Simulation summary

According to MACE-MPA-0 (machine-learned potential), HfZr2CrN4 (P4mm) (remark: not the ground state) has a volume of 11.4 Å³/atom.